Computed values

trigonal Al2P [P-3m1, #164]
functional: PET-OMat-S (machine-learned potential)
lowest q = 0 optical phonon frequency ν_opt (minus sign if imaginary): 100.2 cm^-1